Calculated properties

r2SCAN+rVV10 run on (001)-oriented monoclinic LiBH4·H2O surface in P2_1/c, top layer O, then H, from the bulk band edges finished: valence band maximum below the vacuum level = 7.94 eV
r2SCAN run on (101)-oriented orthorhombic HoCuS2 surface in Pnma, top layer S, then Cu, from the bulk band edges (remark: 4f levels left out) finished: valence band maximum below the vacuum level = 5.52 eV
HSE06 run on (20-1)-oriented monoclinic ordered Cu2Hg0.6Zn0.4SnS4 surface in C2, top layer S, then Zn, from the bulk band edges finished: valence band maximum below the vacuum level = 6.02 eV
HSE06 run on (110)-oriented orthorhombic BeSiAsP surface in I2_12_12_1, top layer BeSiP2, then BeSiAs2, from the bulk band edges finished: valence band maximum below the vacuum level = 5.75 eV
r2SCAN+rVV10 run on (001)-oriented triclinic ordered Sb2Se2.625S0.375 surface in P-1, top layer 3 Se, then S and 4 Sb, from the bulk band edges finished: valence band maximum below the vacuum level = 5.35 eV
r2SCAN run on (110)-oriented orthorhombic Cu2SiSe3 surface in Cmc2_1, top layer CuSiSe2, then Cu2Se2, from the bulk band edges finished: valence band maximum below the vacuum level = 5.05 eV
r2SCAN run on (116)-oriented tetragonal Sr2NdCu2NbO8 surface in I4/mcm, top layer half a plane of O, then 2 O, from the bulk band edges (remark: 4f levels left out) finished: valence band maximum below the vacuum level = 5.40 eV
r2SCAN+rVV10 run on (100)-oriented orthorhombic BaTeSe3 surface in Pnma, top layer Te, then 3 Se, from the bulk band edges finished: valence band maximum below the vacuum level = 4.81 eV
HSE06 run on (110)-oriented monoclinic RbCrI3 surface in C2/c, top layer RbI, then Rb, from the bulk band edges finished: valence band maximum below the vacuum level = 5.24 eV
HSE06 run on (02-3)-oriented triclinic Ge7Si25 surface in P1, top layer Ge5Si11, then Ge2Si14, from the bulk band edges finished: valence band maximum below the vacuum level = 5.17 eV
HSE06 run on (001)-oriented monoclinic SrFeF5 surface in P2_1/c, top layer F, then F and F, from the bulk band edges finished: valence band maximum below the vacuum level = 10.08 eV
r2SCAN run on (001)-oriented orthorhombic La2MgO4 surface in Cmce, top layer half a plane of O, then O, from the bulk band edges finished: valence band maximum below the vacuum level = 5.98 eV
r2SCAN+rVV10 run on Ba5CaTe6 in C2/m, (10-1) surface, ending in Te over Ba5CaTe4, from the bulk band edges finished: valence band maximum below the vacuum level = 4.56 eV
HSE06 run on ZnMn3O7 in R-3, (10-14) surface, ending in half a plane of O over O, half a plane of Zn, Mn, half a plane of O and Mn, from the bulk band edges finished: valence band maximum below the vacuum level = 7.92 eV
HSE06 run on (100)-oriented orthorhombic ordered Ba0.5Sr0.5CuO2 surface in Amm2, top layer BaCuO2, then SrCuO2, from the bulk band edges finished: valence band maximum below the vacuum level = 3.98 eV
HSE06 run on Sr2InTaO6 in P21/c, (001) surface, ending in O over 2 Sr, from the bulk band edges finished: valence band maximum below the vacuum level = 5.24 eV
r2SCAN+rVV10 run on (110)-oriented tetragonal AgCd2GaTe4 surface in I-42m, top layer Te, then 2 Cd, from the bulk band edges finished: valence band maximum below the vacuum level = 5.36 eV
HSE06 run on 9R-BaMnO3 in R-3m, (10-11) surface, ending in Ba over O, from the bulk band edges finished: valence band maximum below the vacuum level = 5.82 eV
r2SCAN+rVV10 run on (100)-oriented tetragonal CuInGeSe4 surface in I-4, top layer half a plane of Se, then half a plane of Se and CuInGe, from the bulk band edges finished: valence band maximum below the vacuum level = 5.88 eV
HSE06 run on (201)-oriented tetragonal TlPrMo2O8 surface in P4/nnc, top layer O (out of Mo2O2), then O, half a plane of Mo2O2, O, TlPrO2, O, O, Mo2O (out of Mo2O2) and O, from the bulk band edges (remark: 4f levels left out) finished: valence band maximum below the vacuum level = 8.31 eV
r2SCAN run on (11-20)-oriented rhombohedral Sr3ZnPtO6 surface in R-3c, top layer 2 Sr, then 2 O, from the bulk band edges finished: valence band maximum below the vacuum level = 3.12 eV
HSE06 run on (010)-oriented orthorhombic ordered Ga0.2Al0.8P surface in Imm2, top layer GaP, then AlP, from the bulk band edges finished: valence band maximum below the vacuum level = 6.16 eV
r2SCAN run on AgMgAlF6 in P-31c, (10-10) surface, ending in half a plane of Ag over 2 F, from the bulk band edges finished: valence band maximum below the vacuum level = 5.92 eV
HSE06 run on (010)-oriented orthorhombic DyAgSe2 surface in P2_12_12_1, top layer Se, then Se and DyAg, from the bulk band edges (remark: 4f levels left out) finished: valence band maximum below the vacuum level = 6.32 eV
r2SCAN run on (103)-oriented tetragonal Cu2CdSiS4 surface in I-42m, top layer Cu, then S, from the bulk band edges finished: valence band maximum below the vacuum level = 5.29 eV
r2SCAN+U run on (110)-oriented monoclinic HfMoO4 surface in C2/m, top layer O, then Mo, from the bulk band edges finished: valence band maximum below the vacuum level = 6.19 eV
HSE06 run on (001)-oriented orthorhombic K2TiF5 surface in Pnma, top layer K, then 2 F, K and 2 F, from the bulk band edges finished: valence band maximum below the vacuum level = 3.62 eV
HSE06 run on (110)-oriented orthorhombic ordered Cd0.5Zn0.5O surface in Pna2_1, top layer CdO, then CdO, from the bulk band edges finished: valence band maximum below the vacuum level = 6.27 eV
HSE06 run on (010)-oriented monoclinic Ag2HgSnTe3S surface in Cm, top layer Te, then Ag, from the bulk band edges finished: valence band maximum below the vacuum level = 5.76 eV
r2SCAN run on Cu2Ga2TeS3 in C2, (001) surface, ending in Cu over Te, from the bulk band edges finished: valence band maximum below the vacuum level = 4.92 eV
r2SCAN run on (11-1)-oriented monoclinic CuInSeS surface in Cc, top layer Se, then In, from the bulk band edges finished: valence band maximum below the vacuum level = 5.13 eV
r2SCAN run on Sr4SnO6 in R-3c, (02-21) surface, ending in O (out of Sr2O2) over O and Sr, from the bulk band edges finished: valence band maximum below the vacuum level = 5.31 eV